Calculated properties

Formula; Space group; Case; Functional; Remark; Result
appearance of Cl⁺ from gaseous RhCl4 under electron impact (co-products: RhCl3 + 2 e⁻); -; -; r2SCAN-D4//ωB97X-D3(BJ); "not checked against measurements; a ground state's spin is unsure"; Eth (thermochemical, 0 K) 15.42 eV
bare Ru(0001); -; "reaction Hf(OtBu)4 → Hf(OtBu)3* + OtBu* (Hf(OtBu)4 = tetrakis(tert-butoxo)hafnium) at a full inhibitor layer of trimethoxy(propyl)silane (bound by Si(nPr)(OMe)3 → SiC6H15O3* + ½ H2; 1.9 per nm²), less one molecule per cell,, 1.57 nm² cell, gas at 10 Pa"; transition-state theory on optB88-vdW//r2SCAN+rVV10; "not checked against measurements; with estimated vibrations"; log10 of the forward rate constant from the adsorbed state (s⁻¹) at 250 °C -10.0
W(110) whose terrace holds 3.5 Br atoms per nm²; -; etch step *WBr + *Br → WBr2(g) (the W is an adatom, and takes Br from the terrace), 1.13 nm^2 surface supercell; rev-vdW-DF2//r2SCAN+rVV10; "not checked against measurements; the open-shell product is less sure"; reaction energy of the product desorption step 7.17 eV
C2F5 + H channel of gas-phase C2HF5 dissociation; -; parent molecule: pentafluoroethane; PBE0-D3(BJ)//ωB97X-D3(BJ); not checked against measurements; bond dissociation energy (BDE) at 0 K 4.17 eV
gaseous Ir(Me-amd); -; name: (N,N'-dimethylacetamidinato)iridium; binary-encounter-Bethe (BEB) theory on Hartree-Fock orbitals with an ωB97M-V threshold; "not checked against measurements; Hartree-Fock's electronic state may differ from DFT's"; "σ_max (total electron-impact ionization) 22.9 Å²; peak position of the electron-impact ionization cross section 72 eV"
tetragonal P42/nmc phase of HfO2 with 12.5% of its cations replaced by Ce atoms clustered on adjacent sites; -; Hf28Ce4O64 supercell, zero stress; DFT-LDA; "the same calculation in r2SCAN+rVV10 missed its lab check; the tetragonal cell is distorted, and is tetragonal only on average; the cell is held, and may deform if free; functionals disagree widely"; "orientationally averaged static dielectric constant, clamped cell 49.4; smallest principal value of εr^S (static) 21.1; middle eigenvalue of the static dielectric tensor at fixed strain 62.4; largest principal static dielectric constant at fixed strain 64.6"
amorphous InGaZnO4 quenched at 3 K/ps; -; "O atom (bonded to 1 In, 1 Ga and 1 Zn; to 2 In, 1 Ga and 1 Zn without the defect; 3.99 Å from the defect) at interstitial H (charge -1; as a hydroxyl; nearest metals Zn at 2.3 Å, Zn at 2.5 Å, In at 2.6 Å, In at 2.6 Å and Ga at 3.0 Å)"; HSE06 on r2SCAN geometries; "such values missed their lab check; a learned potential made the glass; it may ionize in a larger cell; metals trap two of the electrons, and in HSE06 such forms are almost never as stable as charge +1"; oxygen-17 quadrupolar coupling C_Q 5.74 MHz
Mg-for-Al substitution at the (10-10) 180° domain wall of wurtzite-structure AlN; -; zigzag IDB*, εxx = εyy = +2% with z along the polar axis, charge q = -1, 1 defect per 93 Å² of domain wall; r2SCAN on r2SCAN+rVV10 geometries; "not checked against measurements; uncorrected for its images' field, which can attract the wall"; "defect binding energy at the domain wall, where positive values favor binding 0.108 eV; absolute energy difference between the two domains 0.000 eV"
reaction in which peracetic acid oxidizes the Ge–Sn bond of the GeSn model cluster GeH2(OH)–SnH3 in water; -; 3 extra explicit waters, c(etchant) = 1 mol/L, oxidation in one step; r2SCAN-D4/SMD//B3LYP-D4; "this method missed its lab check; B3LYP-D4 and ωB97M-V disagree, so the saddle may be misplaced"; "Gibbs energy of activation at 25 °C taken as the largest increase from the reactants or any preceding minimum 64.3 kJ mol⁻¹; common logarithm of the transition-state theory (TST) rate per bond per second in 1 molar etchant at 25 °C 1.5"
solid ZnCl2; -; framework structure, space group Pna21, 4 formula units per primitive cell; PBE0-D4//rev-vdW-DF2; "the same calculation in rev-vdW-DF2 missed its lab check on differences between like compounds; melting and decomposition are ignored"; "base-10 logarithm of the vapor pressure in Pa at 25 °C -11.4; base-10 logarithm of the vapor pressure in Pa at 250 °C -0.7; base-10 logarithm of the vapor pressure in Pa at 300 °C 0.5; base-10 logarithm of the vapor pressure in Pa at 350 °C 1.5; subl. temp. (VP = 1 mmHg) 659 K"
wurtzite-type GaN; -; (0001) layer under equibiaxial strain of -2%, domain-wall-free polarity inversion through the h-BN-like layered structure; GGA-PBEsol; -; Psp (half the switching charge along c) 141.9 μC cm⁻²
amorphous In-Ga-Zn oxide (In:Ga:Zn = 2:1:3); -; "O atom (neighbours Ga at 1.93 Å (which has 4 O), Zn at 2.02 Å (3 O), Zn at 2.13 Å (4 O), In at 2.14 Å (5 O); 2.79 Å from the defect) at an O vacancy holding one H (charge +1; as H on metal; the missing O was bonded to 1 In, 1 Ga and 2 Zn; nearest metals Ga at 1.8 Å, Zn at 2.0 Å, Zn at 2.4 Å, In at 2.6 Å and Zn at 3.5 Å)"; r2SCAN meta-GGA; "not checked against measurements; a learned potential made the glass; without the cell's charged background, about 0.2 eV higher per unit of positive charge; with the core hole its sign may differ"; "O 1s BE shift (initial state only) vs. mean O BE of the defect-free film 0.76 eV; initial-state ΔBE(O 1s) vs. the same atom without the defect 0.28 eV"
an isolated pair of neutral He and Cr atoms; -; lowest electronic state found, spin-unrestricted; scalar-relativistic r2SCAN; -; "⟨S²⟩ at 0.05 Å 6.01; ⟨S²⟩ at 0.07 Å 6.01; ⟨S²⟩ at 0.1 Å 6.01; ⟨S²⟩ at 0.125 Å 6.01; ⟨S²⟩ at 0.15 Å 6.00; ⟨S²⟩ at 0.2 Å 2.00"
hydroxylated α-Al2O3(0001) with a bridging OH density of 15.3 nm⁻²; -; "band of the bend of OH bonded to two Al (mixed with the bend of OH bonded to two Al and Hf; the highest in wavenumber of 4 such; one mode per cell) at the reacting site after the step O-H* + Hf(MeCp)2Me(OMe) → O-Hf(MeCp)2(OMe)* + CH4, supercell cross-section 1.4 nm²"; r2SCAN+rVV10; the product may have lower forms; contribution of the assigned motion to the band 70 %
gaseous Ru(CO)3(PF3)⁻; -; doublet, anion of: tricarbonyl(trifluorophosphine)ruthenium; ωB97X-D3(BJ); -; θ_max(C–Ru–P) 116 °
breakdown of Hf(NH2)(HI)I2 already adsorbed on Hf/N-terminated HfN(100) into Hf(NH2)I2* and HI*; -; -; harmonic transition-state theory on rev-vdW-DF2; "this method missed its lab check on barriers; the program warned about an electronic state; freeing the products takes more than this barrier; a reactant or product has no intact minimum"; "log10 kf(200 °C) in s⁻¹ 10.5; log10 kf(300 °C) in s⁻¹ 10.9; log10 kf(400 °C) in s⁻¹ 11.1"
the gas-phase abstraction MoO2Cl2 + CH3 → MoO2Cl + CH3Cl; -; -; transition-state theory with Eckart tunneling on ωB97M-V//ωB97X-D3(BJ); not checked against measurements; "base-10 logarithm of the high-pressure-limit probability of reaction per collision at 100 °C -12.3; base-10 logarithm of the high-pressure-limit probability of reaction per collision at 200 °C -10.6; base-10 logarithm of the high-pressure-limit probability of reaction per collision at 300 °C -9.4; base-10 logarithm of the high-pressure-limit probability of reaction per collision at 400 °C -8.6"
gaseous MoCl5(NHtBu); -; name: (tert-butylamido)pentachloromolybdenum; r2SCAN-D4//ωB97X-D3(BJ); not checked against measurements; anion VDE (anion is a weakly bound complex of fragments) 3.70 eV
InMe3 adsorbed on Si0.5Ge0.5(100)-(2×1), with one H on each dimer atom; -; coverage 0.82 per nm², reacted: split into InCH3 (on Ge) and 2 × CH3 (on Si), 2 In-C bonds opened; rev-vdW-DF2//r2SCAN+rVV10; "not checked against measurements; one random arrangement of the alloy; other products may be lower"; ΔE_ads, reactive, from the gas phase (exothermic < 0) -0.90 eV
gaseous CoCp(CO)(N2); -; name: carbonyl(cyclopentadienyl)(dinitrogen)cobalt; B2GP-PLYP-D3(BJ)//ωB97X-D3(BJ); "not checked against measurements; the double hybrid and the other functionals disagree; a ground state's spin is unsure; the ion is at best metastable"; electron affinity (adiabatic) -1.29 eV
Ge (Fd-3m) with Al on 0.463% of the Ge sites (2.0×10²⁰ cm⁻³); -; periodic array of neutral dopants, at the undoped r2SCAN lattice; r2SCAN meta-GGA; not checked against measurements; calculated lattice-strain component of ΔEg upon doping -0.001 eV
monoclinic HfO2; P2_1/c; Sn_Hf center, charge +1, spin 1/2, about C1 symmetry, nucleus: O with 2 Hf at 2.05 to 2.08 Å and 1 Sn at 2.10 Å, 2.71 Å from the atom with the most spin; HSE06 hybrid DFT; -; "principal component of A(¹⁷O) with the smallest absolute value 2.48 MHz; ¹⁷O A-tensor eigenvalue of intermediate magnitude 2.67 MHz; ¹⁷O HFC principal value Aii (greatest in magnitude) -18.2 MHz; core-polarization contribution to the ¹⁷O isotropic hyperfine coupling constant 5.52 MHz"
bare β-Si3N4(0001); -; "C atom (in C2H6N; bonded to 3 H and N; one of 2 alike) of the adsorbed product of the step SiMe3(NMe2) → SiMe3* + NMe2*, coverage 0.67 per nm²"; r2SCAN ΔSCF on r2SCAN+rVV10 geometries; "its lab check passed, but had no case like this; the surface is metastable, as it has a lower form; the product may have lower forms"; C 1s XPS peak position on a binding-energy scale zeroed at the adsorbate-free surface's vacuum level and calibrated with one measured line 290.79 eV
N on O's site with added H near the interface of amorphous Al2O3 on bixbyite In2O3(001); -; 0.1 Å into the bixbyite In2O3 from interface 1; r2SCAN meta-GGA; "one site in one model; includes a wider rearrangement of the stack; the passivant doesn't stay bonded at the defect; not checked against measurements"; "energy required to remove the H atom to a free neutral atom at fixed defect charge +3 3.72 eV; energy required to remove the H atom to a free neutral atom at fixed defect charge +2 3.83 eV; energy required to remove the H atom to a free neutral atom at fixed defect charge +1 4.41 eV; binding energy with respect to free atomic hydrogen (positive if bound) for EF at the valence band edge of bixbyite-type In2O3 4.10 eV"